First-principles data

- amorphous In-Ga-Zn-O (In:Ga:Zn = 5:1:3), O atom (bonded to 2 In and 1 Ga; 2.83 Å from the defect) at an O vacancy (charge +2; the missing O was bonded to 1 Ga and 2 Zn; nearest metals Zn at 2.4 Å, Zn at 2.5 Å, Ga at 2.7 Å, In at 2.9 Å and Ga at 3.4 Å): HSE06 on r2SCAN geometries (remark: such values missed their lab check; a learned potential made the glass) ¹⁷O NMR quadrupolar coupling parameter C_Q 5.70 MHz
- H in place of one W atom 2.2 Å below the W(110) surface, H sits at the side of the vacancy, whose formation is included: BEEF-vdW on rescaled rev-vdW-DF2 geometries (remark: the same calculation in rev-vdW-DF2 missed its lab check on pure metals) substitution energy (H taken from gaseous ½ H2, W returned to solid W) 3.15 eV, energy of segregation from the corresponding site 4.4 Å deep to this site (negative if favorable) -0.14 eV
- vdW heterojunction of 1L PtSe₂ on 1L HfSe₂ with antiparallel AbC-AcB stacking order, stacking listed bottom to top, anions in uppercase, layers strained to a common in-plane lattice constant: DFT (LDA) (remark: not checked against measurements) theoretical bandgap energy 0.29 eV
- bare Ru(0001), surface Ru atom (bonded to H and 9 Ru; level with the adsorbate-free surface's top heavy atom; one of 2 alike) beside reacted (benzene)(1,3-cyclohexadiene)ruthenium (split into C12H13Ru (on Ru) and H (on Ru)), coverage 0.99 per nm²: r2SCAN on r2SCAN+rVV10 geometries (remark: other products may be lower) Bader charge on Ru in the ground state 0.01 e, Bader atomic charge q(Ru) in the core-hole final state, hole charge counted -0.28 e
- gaseous AlCl3(C2H4): PBE0-D3(BJ) Al-Cl bond length (central atom to ligand) 2.100 angstrom, Al-C bond length (central atom to ligand) 2.508 angstrom, q_IAO of the central Al 0.99 e, q(Al) of the central atom from Bader analysis 2.41 e
- N in place of one Ti atom 3.8 Å below the Si/Ti-terminated Ti5Si3(0001) surface, N relaxes off the site: rev-vdW-DF2 height of N relative to the top atomic plane of the clean surface -4.48 angstrom, off-center displacement of N 1.35 angstrom, minimum N–Si interatomic distance 1.80 angstrom, minimum N–Ti interatomic distance 2.01 angstrom, q_Bader(N) -1.73 e, Δr_max (host atoms) 0.41 angstrom
- a-InGaZnO₄ functionalized with OH at 6.9 groups/nm², surface O atom (bonded to H and Ga, and to In of the adsorbate; donating an H bond to O; 1.7 Å below the adsorbate-free surface's top heavy atom) beside the adsorbed product of the step O-In(NMe2)2* + H2O → O-In(NMe2)(OH)* + HNMe2 (earlier: In(NMe2)3 monomer binds at O-H and loses NMe2 as HNMe2), adsorbate coverage of 0.86 per nm²: PBEsol ΔSCF on r2SCAN+rVV10 geometries (remark: its lab check passed, but had no case like this; one small patch, and a learned potential made the glass; the surface is metastable, as it has a lower form; the product may have lower forms) O 1s binding energy (referenced to the vacuum level of the adsorbate-free surface, calibrated to one measured line) 535.75 eV, O 1s core-level shift with respect to the substrate line 1.11 eV
- V_O point defect at the 180° DW on (010) in o-HfO₂ (Pca2_1), with the tetragonal pattern kept and the polar layers in register, at -1% biaxial strain across the polar axis, charge +2, defect at (0.25, 0.25, 0.25) of the non-polar parent's cell, 4-fold O site, one defect per 53 Å² of wall: r2SCAN+rVV10 (remark: not checked against measurements; the wall slides freely from some places; the wall is held partway through a step, so it depends on the defects' spacing; uncorrected for its images' field, which can attract the wall) domain-wall binding energy of the defect (positive = bound) 0.891 eV
- alpha-quartz silica in P3₂21, Auᵢ, charge 0, spin 1/2, about C1 symmetry, nucleus: O with 2 Si at 1.62 to 1.63 Å, 3.07 Å from the atom with the most spin: PBEsol on HSE06 geometries (remark: this charge is never the stable one) a_iso(¹⁷O) -14.0 MHz, ¹⁷O anisotropic hfi parameter (A∥ − a)/2 -1.44 MHz, e²qQ/h for ¹⁷O -5.18 MHz, Voronoi atomic spin population ρ 0.018 electrons
- β-Si3N4 in P63/m, Ge on N's site, on the N site with 3 Si neighbours at a mean 1.73 Å, net spin 1 μB at charge +2 and 0 μB at charge +1: HISS (remark: one charge is never the lowest (negative U); such values missed their lab check) Franck–Condon shift d_FC in charge state +2, from the geometry of charge state +1 0.84 eV, Huang-Rhys parameter for charge state +2, from the relaxed geometry of charge state +1 13, effective phonon energy at charge +2, +2/+1 configuration coordinate 54 meV, Franck–Condon shift d_FC in charge state +1, from the geometry of charge state +2 1.00 eV, Huang-Rhys parameter for charge state +1, from the relaxed geometry of charge state +2 14, effective phonon energy at charge +1, +2/+1 configuration coordinate 64 meV
- dissociation of adsorbed PF₂O into adsorbed PFO and F on Rh(211): optB88-vdW//rev-vdW-DF2 (remark: the same calculation in rev-vdW-DF2 missed its lab check) activation barrier relative to the adsorbed reactant 0.87 eV
- adsorbed N₂ on Si-terminated Mo₅Si₃(110): rev-vdW-DF2 (remark: this method missed its lab check) adsorption energy E_ads (negative = bound) -0.49 eV, ΔE_f [NH₃(g)/H₂(g) reference] 1.20 eV